First-principles data

compound & space group & case & functional & remark & result \\
\hline
Rh$_2$Co$_5$Ni intermetallic & R3m, No. 160 & - & PBEsol & - & N(E) within ~0.2 eV of E$_F$ 1.256 states/eV per atom; spin polarization near the Fermi level -33.38 %; largest single-site spin moment (m$_{max}$) 1.809 μB \\
Ca$_2$Zn$_3$Al intermetallic & P6$_3$/mmc, No. 194 & (10$\bar{1}$0)-oriented surface, slab thickness = 14.5 Å & HSE06 & doubtful & N(E) within ~0.2 eV of E$_F$ 0.281 states/eV per atom \\
CuGe$_2$As$_3$ & Imm2, No. 44 & - & HSE06 & - & N(E) within ~0.2 eV of E$_F$ 0.051 states/eV per atom \\
scandium tin bismuth nitride Sc$_4$SnBiN$_2$ & P$\bar{6}$m2, No. 187 & (11$\bar{2}$0)-oriented surface, slab thickness = 8.3 Å & HSE12s & - & N(E) within ~0.2 eV of E$_F$ 0.576 states/eV per atom \\
Ni$_8$Cu$_3$ intermetallic & C2/m, No. 12 & (100)-oriented surface, slab thickness = 11.3 Å & PBEsol & - & N(E) within ~0.2 eV of E$_F$ 1.522 states/eV per atom; spin polarization near the Fermi level -71.00 %; largest single-site spin moment (m$_{max}$) 0.738 μB \\
B2 CaHg & - & - & r2SCAN & - & N(E) within ~0.2 eV of E$_F$ 0.557 states/eV per atom; average band velocity magnitude at E$_F$ 8.326 10⁵ m/s \\
LaAuGaAl$_2$ intermetallic & - & (100) slab, approximately 9 Å in thickness, {100}-oriented with respect to the parent tetragonal axes & r2SCAN & - & N(E) within ~0.2 eV of E$_F$ 0.540 states/eV per atom \\
BaIrIn$_2$ intermetallic & Cmcm, No. 63 & (110)-oriented surface, slab thickness = 12.3 Å & r2SCAN & doubtful & N(E) within ~0.2 eV of E$_F$ 0.696 states/eV per atom \\
chromium silver sulfide Cr$_2$AgS$_4$ & C2/m, No. 12 & - & HSE06 & - & N(E) within ~0.2 eV of E$_F$ 0.273 states/eV per atom; spin polarization near the Fermi level 57.95 %; largest single-site spin moment (m$_{max}$) 2.925 μB \\
Ca2Pd6Ge3 & P-62m & (10-10) surface, 18.9 Å film & SOGGA & - & N(E) within ~0.2 eV of E$_F$ 0.467 states/eV per atom \\
AuSn3Sb & P21/c & (010) surface, 4.5 Å film & rev-vdW-DF2 & doubtful & N(E) within ~0.2 eV of E$_F$ 0.340 states/eV per atom \\
hafnium zirconium nitride HfZr$_2$N & R$\bar{3}$m, No. 166 & (11$\bar{2}$0)-oriented surface, slab thickness = 9.6 Å & PBEsol & - & N(E) within ~0.2 eV of E$_F$ 1.099 states/eV per atom \\